We ran r²SCAN on r²SCAN+rVV10 geometries on a free-standing (-111) film of 6 cation layers cut from monoclinic (P21/c) ZrO2 (bare, doped with 1 Sn for Zr per 44 Å² cell, dopants in the middle layers) (remark: not checked against measurements) and found that its solution energy (taking up rutile SnO2 and giving off monoclinic ZrO2) is 0.557 eV per Sn and its magnitude of the change on doping in the vacuum-level step is 0.01 eV.